Calculated properties

HSE06 run on Ag_ad on free-standing ML 2H-MoS2 (remark: such values missed their lab check) finished: (+/0) charge transition level above the VBM = 1.36 eV, (+/0) charge transition level below the CBM = 0.86 eV, vacuum-aligned ε(+1/0) = -5.01 eV
r2SCAN run on m-zirconium dioxide, Os atom occupying a Zr lattice site, most stable configuration of each charge state (remark: not checked against measurements) finished: (+/0) charge transition level above the VBM = 2.20 eV, dε(+1/0)/dP, referenced to the VBM = 5 meV/GPa, pressure coefficient of the energy separation from the (+1/0) level up to the CBM = -5 meV/GPa
DD-r²SCAN run on aluminum nitride, Ti atom occupying an Al lattice site, most stable configuration of each charge state (remark: not checked against measurements) finished: (+/0) charge transition level above the VBM = 3.96 eV, dε(+1/0)/dP, referenced to the VBM = 14 meV/GPa, pressure coefficient of the energy separation from the (+1/0) level up to the CBM = 30 meV/GPa
r²SCAN+rVV10 + spin-orbit coupling run on C_ad on free-standing ML 2H-MoSe2 (remark: the same atoms are lower as another defect; such values missed their lab check) finished: (2+/+) charge transition level above the VBM = -0.37 eV, (2+/+) charge transition level below the CBM = 1.83 eV, vacuum-aligned ε(+2/+1) = -5.85 eV, (+/0) charge transition level above the VBM = 0.41 eV, (+/0) charge transition level below the CBM = 1.05 eV, vacuum-aligned ε(+1/0) = -5.07 eV
DD-RSH-CAM run on HZO (#4), P atom occupying an O lattice site, ordered alloy, Wyckoff position 2a, neighbors: 2 Zr + 1 Hf + 1 O, mean distance 2.21 Å (remark: an unsure finite-size correction; this method missed its lab check) finished: (5+/3+) charge transition level above the VBM = 3.43 eV, (5+/3+) charge transition level below the CBM = 3.31 eV
r2SCAN run on hafnia (#29), Mg atom occupying a Hf lattice site paired with a Si atom occupying a Hf lattice site, most stable configuration of each charge state (remark: its two charges lie on unlike sites or axes; not checked against measurements) finished: (2-/3-) charge transition level above the VBM = 4.30 eV, dε(-2/-3)/dP, referenced to the VBM = 55 meV/GPa, pressure coefficient of the energy separation from the (-2/-3) level up to the CBM = -44 meV/GPa
HSE06 run on substitutional N on the O site in amorphous In-Zn-O (In:Zn = 1:1), O site, pre-defect nearest-neighbor distances 1.93 Å (Zn), 1.95 Å (Zn), 2.05 Å (In), 2.18 Å (Zn) (remark: a learned potential made the glass; not checked against measurements, and a related check on crystals missed; one site in one model) finished: (+/-) charge transition level above the VBM = 1.60 eV
G0W0 from r²SCAN + r²SCAN relaxation energies run on rutile titanium dioxide, Ru atom occupying a Ti lattice site (remark: less sure for a partly filled d or f shell; the host's gap is unsure; not converged with the cell's size; not checked against measurements) finished: (-/2-) charge transition level above the VBM = 2.36 eV
HSE06 run on Cl_Se defect in freestanding single-layer 2H-WSe2 at +2% biaxial strain (remark: depends on the cell's size; such values missed their lab check) finished: (+/0) charge transition level above the VBM = 1.26 eV, (+/0) charge transition level below the CBM = 0.53 eV, vacuum-aligned ε(+1/0) = -4.30 eV
HISS run on silicon, Ga at a substitutional site paired with a vacancy, total magnetic moment 1 μB for q = 0 and 2 μB for q = -1 (remark: the spin is unsure; this method missed its lab check) finished: (0/-) charge transition level above the VBM = 0.80 eV, (0/-) charge transition level below the CBM = 0.61 eV
r²SCAN with HSE06 band edges run on Al3 N4 Y1 (#8), Sb atom occupying an Al lattice site, ordered-alloy cell, site 2a, N coordination number 4, mean interatomic distance to these N atoms 1.96 Å (remark: a charge may not be stable; the host's gap may be too narrow) finished: (2+/+) charge transition level above the VBM = 1.88 eV, (2+/+) charge transition level below the CBM = 1.83 eV, (+/0) charge transition level above the VBM = 1.91 eV, (+/0) charge transition level below the CBM = 1.80 eV
DD-PBE0 on r²SCAN geometries run on an extra Co atom in amorphous CaMgSi2O6, mean over cells' lowest sites (remark: not checked against measurements; a learned potential made the glass; this method may prefer other sites) finished: (+/0) charge transition level above the VBM = 5.59 eV, (0/-) charge transition level above the VBM = 6.36 eV
DD-RSH-CAM + a hydrogenic model with r²SCAN's band mass run on indium phosphide, I atom occupying a P lattice site finished: (2+/+) charge transition level above the VBM = 1.42 eV, (2+/+) charge transition level below the CBM = 0.03 eV, (+/0) charge transition level above the VBM = 1.45 eV, (+/0) charge transition level below the CBM = 0.00 eV
DD-RSH-CAM run on indium gallium zinc oxide (#160), Be atom occupying a Ga lattice site (remark: the carriers may be the host's own; a charge may not be stable; the host's gap may be too wide; this method missed its lab check) finished: (+/0) charge transition level above the VBM = 1.76 eV, (+/0) charge transition level below the CBM = 2.70 eV
r²SCAN with HSE06 band edges run on Pb2ZrTiO6 (R3m), Nb on Zr's site (remark: less sure for a partly filled d or f shell; the carriers may be the host's own; a charge may not be stable; the host's gap is unsure; this method missed its lab check) finished: (0/-) charge transition level above the VBM = 3.36 eV, (0/-) charge transition level below the CBM = 0.52 eV
DD-r²SCAN run on 4H-silicon carbide, F atom occupying a C lattice site, most stable configuration of each charge state (remark: not checked against measurements) finished: (+/0) charge transition level above the VBM = 3.01 eV, dε(+1/0)/dP, referenced to the VBM = 11 meV/GPa, pressure coefficient of the energy separation from the (+1/0) level up to the CBM = -8 meV/GPa
DD-r²SCAN run on corundum (aluminum oxide), P atom occupying an O lattice site, total magnetic moment 0 μB for q = +7 and 1 μB for q = +6 (remark: it has rearranged away from the named sites; one charge is never the lowest (negative U); the same atoms are lower as another defect; an unsure charge correction) finished: (7+/6+) charge transition level above the VBM = 4.47 eV, (7+/6+) charge transition level below the CBM = 5.68 eV
DD-r²SCAN run on zinc oxide, Mn atom occupying a Zn lattice site, most stable configuration of each charge state (remark: not checked against measurements) finished: (2+/+) charge transition level above the VBM = 0.37 eV, dε(+2/+1)/dP, referenced to the VBM = -17 meV/GPa, pressure coefficient of the energy separation from the (+2/+1) level up to the CBM = 33 meV/GPa
r²SCAN+rVV10 run on Sb_Ge point defect in unsupported puckered 2D GeSe (remark: the same atoms are lower as another defect; an unsure charge correction; such values missed their lab check) finished: (-/2-) charge transition level above the VBM = 2.03 eV, (-/2-) charge transition level below the CBM = -0.43 eV, vacuum-aligned ε(-1/-2) = -2.96 eV
DD-RSH-CAM run on silicon carbodiimide nitride (#41), S atom occupying a N lattice site, at the 8b Wyckoff position with 1 C nearest neighbours, average distance 1.21 Å (remark: this method missed its lab check) finished: (+/0) charge transition level above the VBM = 3.60 eV, (+/0) charge transition level below the CBM = 3.87 eV, (0/-) charge transition level above the VBM = 4.65 eV, (0/-) charge transition level below the CBM = 2.81 eV
HSE06 run on oxygen interstitial defect in a-Ga-Zn-O, Ga/Zn = 5/1, at a site where it rests at charge 0 as a peroxide ion, with O bonded to Ga at 1.89 Å, and O bonded to Ga at 1.93 Å, Ga at 1.96 Å (remark: a learned potential made the glass; not checked against measurements, and a related check on crystals missed; one site in one model) finished: (0/2-) charge transition level above the VBM = 2.01 eV
HSE06 run on cubic Y2O3 (Ia-3), Si on O's site (remark: a charge may not be stable; the host's gap may be too narrow) finished: (5+/4+) charge transition level above the VBM = 2.21 eV, (5+/4+) charge transition level below the CBM = 3.44 eV
DD-RSH-CAM run on aluminum antimonide, Mo atom occupying an Al lattice site (remark: spin-orbit coupling matters here, and is left out; less sure for a partly filled d or f shell; a charge may not be stable) finished: (-/2-) charge transition level above the VBM = 1.64 eV, (-/2-) charge transition level below the CBM = 0.15 eV
HSE06 run on sellaite (magnesium fluoride), B in an interstitial position (remark: a lower state may be missing; the host's gap may be too narrow; this method missed its lab check) finished: (3+/+) charge transition level above the VBM = 5.66 eV, (3+/+) charge transition level below the CBM = 3.80 eV, (+/0) charge transition level above the VBM = 7.52 eV, (+/0) charge transition level below the CBM = 1.95 eV, (0/-) charge transition level above the VBM = 7.84 eV, (0/-) charge transition level below the CBM = 1.63 eV
DD-r²SCAN run on germanium, Ti at a substitutional site, total magnetic moment 0 μB for q = 0 and 1 μB for q = -1 finished: (0/-) charge transition level above the VBM = 0.43 eV, (0/-) charge transition level below the CBM = 0.28 eV; vs measured: Ge (Fd-3m): defect level above the valence band 0.028 eV (for Ti, single acceptor 0/-, substitutional, corrected for Poole-Frenkel effect, DLTS)
r²SCAN+rVV10 with HSE06 band edges run on As1 In4 P3 (#215), Ti in an interstitial position, alloy with ordered site occupancies (remark: a lower state may be missing; less sure for a partly filled d or f shell; a charge may not be stable; an unsure finite-size correction) finished: (4+/3+) charge transition level above the VBM = 0.24 eV, (4+/3+) charge transition level below the CBM = 0.91 eV
HSE06 run on C (Fd-3m), vacancy of C, net spin 3 μB at charge -1 and 2 μB at charge -2 finished: (-/2-) charge transition level above the VBM = 4.79 eV, (-/2-) charge transition level below the CBM = 0.51 eV
HSE06 run on cubic SrTiO3 (Pm-3m), As on O's site (remark: an unsure finite-size correction; the host's gap is unsure; not checked against measurements) finished: (5+/3+) charge transition level above the VBM = 2.26 eV, (5+/3+) charge transition level below the CBM = 1.07 eV
r²SCAN with HSE06 band edges + a hydrogenic model with r²SCAN's band mass run on FeSi-type ruthenium monosilicide (#198), Mo in an interstitial position (remark: an unsure finite-size correction; a lower state may be missing; spin-orbit coupling matters here, and is left out; less sure for a partly filled d or f shell; a level near a band edge may be too shallow; this method missed its lab check) finished: (2+/+) charge transition level above the VBM = 0.70 eV, (2+/+) charge transition level below the CBM = 0.05 eV, (+/0) charge transition level above the VBM = 0.73 eV, (+/0) charge transition level below the CBM = 0.01 eV
DD-RSH-CAM run on InAl7N8 (Cm), interstitial C, an ordered alloy (remark: a lower state may be missing; this method missed its lab check) finished: (4+/2+) charge transition level above the VBM = 1.04 eV, (4+/2+) charge transition level below the CBM = 4.18 eV, (2+/+) charge transition level above the VBM = 2.56 eV, (2+/+) charge transition level below the CBM = 2.67 eV, (+/0) charge transition level above the VBM = 3.29 eV, (+/0) charge transition level below the CBM = 1.93 eV
HSE06 run on Ga on S's site in free-standing monolayer 2H-WS2 (remark: such values missed their lab check) finished: (-/2-) charge transition level above the VBM = 2.85 eV, (-/2-) charge transition level below the CBM = -0.49 eV, vacuum-aligned ε(-1/-2) = -3.26 eV
DD-r²SCAN run on α-quartz SiO2 (P3221), Hg on Si's site, net spin 1 μB at charge -1 and 0 μB at charge -2, in a metastable form at charge -1 finished: (-/2-) charge transition level above the VBM = 5.48 eV, (-/2-) charge transition level below the CBM = 5.10 eV